DFT results

| compound | symmetry | method | formation enthalpy [eV atom⁻¹] |
|---|---|---|---|
| ScRuAl2 | P2_1/m | DFT-r2SCAN | -0.63 |
| Sc12Ni5Zn | Immm | DFT-r2SCAN | -0.32 |
| Cs2Cu3ZrF12 | R-3m | r2SCAN+U | -2.79 |
| Hf3Zr5N2 | Ibam | DFT-r2SCAN | -0.73 |
| Pb2ZnO2Cl2 | C2/m | r2SCAN+rVV10 | -1.50 |
| Ca2Rh4Sb3As | P-4m2 | DFT-r2SCAN | -0.75 |
| CsCaYBr6 | P-31c | r2SCAN+rVV10 | -2.18 |
| Mg2FeCoGe2 | Ibam | DFT-r2SCAN | -0.17 |
| Ba2MnSe2F2 | P-4m2 | DFT-r2SCAN | -2.75 |
| Fe2CoRh8 | C2/m | DFT-r2SCAN | -0.04 |
| Sr2Rh3Sn4 | Fmmm | DFT-r2SCAN | -0.57 |
| ZrPt5 | Cmmm | DFT-r2SCAN | -0.76 |